Computed values

Compound, Symmetry, Case, Method, Density of states within about 0.4 eV of the Fermi level [states/eV per atom]
orthorhombic Y5Ge3, #69, "neutral interstitial C, 32-atom simulation cell", N12, 0.824